At the EAM (force field) level, Au1 Pt1 in R-3m shows a volume of 16.0 A^3/atom. At the DFT-PBEsol level, Ag2 Au1 Bi1 Sn1 in P3m1 (in the unit cell of AuIn2SnBi) shows a density of states N(E) averaged over approximately E_F ± 0.2 eV of 0.533 states/eV per atom.